Computed values

| Compound | System | Functional | d_min(Si-Mo) at the Si solute [Å] | Bader charge of the Si solute [e] | Volume of the Voronoi polyhedron around the Si solute [Å^3] |
|---|---|---|---|---|---|
| silicon at the Σ17 (530)[001] symmetric tilt boundary of bcc Mo | solute at its minimum-energy site, area per solute 0.87 nm² | r²SCAN | 2.45 | -0.57 | 15.4 |